crystal & symmetry & case & theory & κ$_{L}$,a [W/m·K] & κ$_{ph}$ ∥ b [W/m·K] & LTC along the c-axis [W/m·K] \\
\hline
NaBa$_{3}$SbO$_{6}$ & R-3c, rhombohedral & temp. 600 K & r²SCAN & 1.9 & 1.9 & 2.4 \\
In$_{2}$CrVO$_{6}$ & R3, rhombohedral & temp. 600 K & r2SCAN+U & 4.9 & 4.9 & 5.0 \\